PtPd2 (I4/mmm, No. 139), ε_[100] = +2%, uniaxial; SevenNet-0 (machine-learned potential); energy difference ΔE with respect to the unstrained lattice 2.497 meV/atom; tension-positive uniaxial stress 2.398 GPa
MgCdZn2O4 (Cm, No. 8), ε_[010] = +1.5%, uniaxial; PBEsol; energy difference ΔE with respect to the unstrained lattice 0.812 meV/atom; tension-positive uniaxial stress 1.409 GPa
carbon, sheet, in-plane εxx = εyy = +1.5%; rSCAN; energy difference ΔE with respect to the unstrained lattice 15.21 meV/atom; average in-plane stress (tensile positive) 6.086 N/m
NaBaIn2GaP4 (P-42m), -3% uniaxial strain along [001]; PET-MAD-S 1.6 (machine-learned potential); energy difference ΔE with respect to the unstrained lattice 2.694 meV/atom; tension-positive uniaxial stress -0.997 GPa
ordered In0.4Ga0.6As (R3m, No. 160), (0001) plane strained biaxially by +2%; GFN1-xTB (tight binding); energy difference ΔE with respect to the unstrained lattice 5.929 meV/atom; average in-plane stress (σxx + σyy)/2 (tensile > 0) 1.867 GPa
Cs2KInI6 (Fm-3m, No. 225), (001) plane strained biaxially by -2.4%; r²SCAN; energy difference ΔE with respect to the unstrained lattice 6.112 meV/atom; average in-plane stress (σxx + σyy)/2 (tensile > 0) -0.865 GPa
Pb2SnI6 (P-3m1, No. 164), (0001) plane strained biaxially by +3%; LDA; energy difference ΔE with respect to the unstrained lattice 6.074 meV/atom; average in-plane stress (σxx + σyy)/2 (tensile > 0) 0.815 GPa
tetragonal SrHfO3 (I4/mcm), -2.25% biaxial strain in the (001) plane, other dimensions held; PBEsol; energy difference ΔE with respect to the unstrained lattice 15.95 meV/atom; average in-plane stress (σxx + σyy)/2 (tensile > 0) -8.876 GPa
ordered W0.5Mo0.5O3 (Amm2, No. 38), (001) plane strained biaxially by +2%; PBE; energy difference ΔE with respect to the unstrained lattice 9.496 meV/atom; average in-plane stress (σxx + σyy)/2 (tensile > 0) 5.238 GPa
ordered W0.25Mo0.75N (P-6m2, No. 187), applied [11-20]–[1-100] shear of +2.4%; PET-OMAD-S (machine-learned potential); energy difference ΔE with respect to the unstrained lattice 2.950 meV/atom; shear stress σs 4.067 GPa
zinc telluride (F-43m, No. 216), (111) plane strained biaxially by +2%; PBE; energy difference ΔE with respect to the unstrained lattice 6.238 meV/atom; average in-plane stress (σxx + σyy)/2 (tensile > 0) 1.719 GPa
Bi2SbTe3 (P3m1, No. 156), (0001) plane strained biaxially by +2%; PBE+D3(BJ); energy difference ΔE with respect to the unstrained lattice 5.226 meV/atom; average in-plane stress (σxx + σyy)/2 (tensile > 0) 1.256 GPa
InAlO3 (R32, No. 155), ε_[1-100] = +2.25%, uniaxial; LDA; energy difference ΔE with respect to the unstrained lattice 4.253 meV/atom; tension-positive uniaxial stress 5.790 GPa
zinc-blende gallium monophosphide, +2.4% (001) biaxial strain, out-of-plane dimension fixed; PBE+D3; energy difference ΔE with respect to the unstrained lattice 13.08 meV/atom; average in-plane stress (σxx + σyy)/2 (tensile > 0) 4.037 GPa
SiGe3 (P-4m2), +2.4% biaxial strain in the (001) plane; SevenNet-l3i5 (machine-learned potential); energy difference ΔE with respect to the unstrained lattice 9.004 meV/atom; average in-plane stress (σxx + σyy)/2 (tensile > 0) 2.567 GPa
Ir11Ni (P-6m2, No. 187), ε_[1-100] = +1.2%, uniaxial; GFN1-xTB (tight binding); energy difference ΔE with respect to the unstrained lattice 1.547 meV/atom; tension-positive uniaxial stress 3.085 GPa
ordered Hf0.75Zr0.25O2 (I-42m, No. 121), (100) plane strained biaxially by -1.5%; PBEsol; energy difference ΔE with respect to the unstrained lattice 7.037 meV/atom; average in-plane stress (σxx + σyy)/2 (tensile > 0) -7.205 GPa
LuLaIr6B4 (P6/mmm, No. 191), ε_[0001] = -3%, uniaxial; PBE (remark: doubtful); energy difference ΔE with respect to the unstrained lattice 7.303 meV/atom
zinc-blende gallium(III) antimonide (F-43m, No. 216), ε_[001] = -1.6%, uniaxial; r²SCAN; energy difference ΔE with respect to the unstrained lattice 1.360 meV/atom; tension-positive uniaxial stress -0.953 GPa
InAg3O2 (Cmce, No. 64), (100) plane strained biaxially by -0.5%; PET-OMat-S (machine-learned potential) (remark: doubtful: it relaxed to a cell whose proportions differ from the given one's by over 8%); energy difference ΔE with respect to the unstrained lattice 0.145 meV/atom; average in-plane stress (σxx + σyy)/2 (tensile > 0) -0.161 GPa
ScAl3O6 (P-3m1, No. 164), (0001) plane strained biaxially by -1%; PET-MAD-S 1.6 (machine-learned potential); energy difference ΔE with respect to the unstrained lattice 2.852 meV/atom; average in-plane stress (σxx + σyy)/2 (tensile > 0) -4.836 GPa
Ti7Nb2 (P-6m2, No. 187), ε_[0001] = +0.8%, uniaxial; PET-OMat-S (machine-learned potential); energy difference ΔE with respect to the unstrained lattice 0.788 meV/atom; tension-positive uniaxial stress 1.802 GPa
TiTaC (Imma, No. 74), (001) plane strained biaxially by +1.5%; PBEsol; energy difference ΔE with respect to the unstrained lattice 0.677 meV/atom; average in-plane stress (σxx + σyy)/2 (tensile > 0) 0.586 GPa
Ag2GaAlO4 (P-6m2, No. 187), (10-10) plane strained biaxially by -1.6%; PET-OMat-S (machine-learned potential); energy difference ΔE with respect to the unstrained lattice 7.079 meV/atom; average in-plane stress (σxx + σyy)/2 (tensile > 0) -6.096 GPa
Hf2ZrTiO8 (P-4m2, No. 115), (001) plane strained biaxially by +1.6%; LDA; energy difference ΔE with respect to the unstrained lattice 5.927 meV/atom; average in-plane stress (σxx + σyy)/2 (tensile > 0) 4.743 GPa
NdZnSbO (P4/nmm, No. 129), (001) plane strained biaxially by +0.75%; MACE-MPA-0 (machine-learned potential); energy difference ΔE with respect to the unstrained lattice 0.943 meV/atom; average in-plane stress (σxx + σyy)/2 (tensile > 0) 0.940 GPa
Cs2PdI6 (I4/mmm), -0.5% biaxial strain in the (001) plane; MACE-MPA-0 (machine-learned potential); energy difference ΔE with respect to the unstrained lattice 0.179 meV/atom; average in-plane stress (σxx + σyy)/2 (tensile > 0) -0.130 GPa
elemental selenium (Pmma, No. 51), (001) plane strained biaxially by -1.5%; r2SCAN+D3(BJ) (remark: doubtful); energy difference ΔE with respect to the unstrained lattice 5.534 meV/atom
HgZn2SeTe2 (P3m1, No. 156), (10-10) plane strained biaxially by +3%; PBEsol; energy difference ΔE with respect to the unstrained lattice 12.26 meV/atom; average in-plane stress (σxx + σyy)/2 (tensile > 0) 2.317 GPa
Sb2Te3 (R-3m), -4.5% biaxial strain in the (0001) plane; PBE+D3(BJ); energy difference ΔE with respect to the unstrained lattice 28.44 meV/atom; average in-plane stress (σxx + σyy)/2 (tensile > 0) -3.356 GPa
HfPtSi (F-43m, No. 216), (110) plane strained biaxially by -1%; PET-MAD-S 1.6 (machine-learned potential); energy difference ΔE with respect to the unstrained lattice 3.169 meV/atom; average in-plane stress (σxx + σyy)/2 (tensile > 0) -2.840 GPa
LaNiSi (I41md, No. 109), -4.5% (001) biaxial strain, out-of-plane dimension fixed; PET-OMat-S (machine-learned potential); energy difference ΔE with respect to the unstrained lattice 53.84 meV/atom; average in-plane stress (σxx + σyy)/2 (tensile > 0) -10.23 GPa